DFT results

formula; system; theory; remark; result
2×1-reconstructed Si(001), otherwise H-terminated; "reaction SiH2CH3* → SiH* + CH4(g) (elimination from an adsorbed fragment; the group's CH3 leaves with one of its own H atoms) at the two atoms of one dimer (Si-SiH2CH3 and Si-H), 2.36 nm² surface cell"; transition-state theory on r²SCAN+rVV10; not checked against measurements; "log10 of the rate constant of crossing the barrier in s⁻¹ (400 °C) -6.9; log10 of the rate constant of crossing the barrier in s⁻¹ (600 °C) -2.2; log10 of the rate constant of crossing the barrier in s⁻¹ (800 °C) 0.7; log10 of the rate constant of crossing the barrier in s⁻¹ (1000 °C) 2.7"
hydroxylated monoclinic ZrO2(001), with 7.5 bridging OH per nm²; "reaction O-H* + O-HfCl3* → (O)2HfCl2* + HCl (later ligand exchange; following O-H* + HfCl4 → O-HfCl3* + HCl; the grafted Hf is bonded to two O and one OH of the surface), 1.07 nm² cell"; transition-state theory on rev-vdW-DF2//r²SCAN+rVV10; "r2SCAN+rVV10 missed its lab check on barriers; a lower path may exist; the products lie above the transition state; the saddle may be that of another motion"; "log10 of the rate constant of crossing the barrier in s⁻¹ (100 °C) -9.9; log10 of the rate constant of crossing the barrier in s⁻¹ (200 °C) -5.0; log10 of the rate constant of crossing the barrier in s⁻¹ (300 °C) -1.7; log10 of the rate constant of crossing the barrier in s⁻¹ (400 °C) 0.6"
otherwise clean Si(001)-(2×1) with all first-layer atoms being Ge; "reaction SiH2* → SiH* + H* (decomposition of an adsorbed fragment; the group's H moves to a surface Ge atom that is two bonds from its site) bridging the two atoms of one dimer (Ge and Ge), 2.36 nm² surface cell"; transition-state theory on HSE06-D3(BJ)//r²SCAN+rVV10; "r2SCAN+rVV10 missed its lab check on barriers; the path was followed in a higher electronic state"; "log10 of the rate constant of crossing the barrier in s⁻¹ (400 °C) 2.7; log10 of the rate constant of crossing the barrier in s⁻¹ (600 °C) 5.0; log10 of the rate constant of crossing the barrier in s⁻¹ (800 °C) 6.5; log10 of the rate constant of crossing the barrier in s⁻¹ (1000 °C) 7.5"
O-precovered Ru(0001) (0.25 ML, hcp hollows, 2×2 overlayer); reaction MeOH → OMe* + H* (dissociative adsorption), 1.01 nm² surface cell; transition-state theory on r²SCAN+rVV10; this method missed its lab check on barriers; "log10 of the rate constant of crossing the barrier in s⁻¹ (from the adsorbed state, 100 °C) 4.5; log10 of the rate constant of crossing the barrier in s⁻¹ (from the adsorbed state, 200 °C) 6.3; log10 of the rate constant of crossing the barrier in s⁻¹ (from the adsorbed state, 300 °C) 7.5; log10 of the rate constant of crossing the barrier in s⁻¹ (from the adsorbed state, 400 °C) 8.3"